First-principles data

At the r2SCAN+U level, CaMn$_2$(P$_2$O$_7$)$_2$ (P1) shows an effective mass of electrons of 5.50 m0.

At the HSE06 hybrid DFT level, CaGdO(BO3) (Pnma) shows a calculated energy band gap of 5.82 eV.

At the r2SCAN meta-GGA level, Ti$_2$Mo$_4$In$_3$C$_3$ (C2/c) shows a N(E$_F$) of 0.47 per eV per atom.

According to r2SCAN+U, GaCrIrO$_6$ (P4$_2$nm) has a volume of 10.1 Å³ per atom.

At the r2SCAN meta-GGA level, Rb$_2$Ca(CO$_3$)$_2$ (R-3m) shows a d$_{NN}$(C–O) of 1.29 Å, a d$_{NN}$(Ca–O) of 2.33 Å and a d$_{NN}$(Rb–O) of 2.91 Å.

At the r2SCAN meta-GGA level, Sc$_2$Pt$_4$GaSi (Amm2) shows an average Bader charge of Sc of 1.71 e, an average Bader charge of Pt of -1.19 e, an average Bader charge of Ga of 0.47 e and an average Bader charge of Si of 0.87 e.

According to r2SCAN+rVV10 shifted to the HSE06 gap, (H3O)2SO4·6H2O (Cc) has a static refractive index n(0) of 1.43, an electronic dielectric constant of 2.05, an optical constant n at 589 nm of 1.44, a birefringence Δn at long wavelengths of 0.022, an optical anisotropy Δn (589 nm) of 0.022 and an Abbe's number of 88.

According to r2SCAN meta-GGA, CaMgAg2 (R-3m) has a bare plasma frequency ω$_{pl}$ of 6.51 eV, an rms Fermi velocity ⟨v_F²⟩^(1/2) of 9.11 ×10⁵ m/s, a product of electrical resistivity ρ and carrier mean free path λ of 11.0 ×10⁻¹⁶ Ω m², a smallest principal plasma frequency of 5.19 eV, a maximum Drude plasma frequency of 7.08 eV and a ρλ product along the best axis of 9.51 ×10⁻¹⁶ Ω m².